First-principles data

Formula	Space group	System	Functional	Remark	Result
chalcopyrite copper indium diselenide	I-42d	(001) biaxial strain, ε = +0.75%	PET-OMat-S+D3(BJ) (machine-learned potential)	-	energy relative to the unstrained structure 0.440 meV atom⁻¹; average of the two in-plane principal stresses (tension taken as positive) 0.379 GPa
ordered Mg0.5Zn0.5O	Cm	uniaxial strain ε = -1.2% along [010]	PBEsol	-	energy relative to the unstrained structure 0.687 meV atom⁻¹; σ (uniaxial, tension positive) -1.462 GPa
Ag2CuSn	Pm	(001) biaxial strain, ε = +1.2%	r²SCAN	doubtful	energy relative to the unstrained structure 1.306 meV atom⁻¹
WMo3S8	Imm2	-1.5% biaxial strain in the (010) plane	PBE+D3(BJ)	-	energy relative to the unstrained structure 7.549 meV atom⁻¹; average of the two in-plane principal stresses (tension taken as positive) -4.566 GPa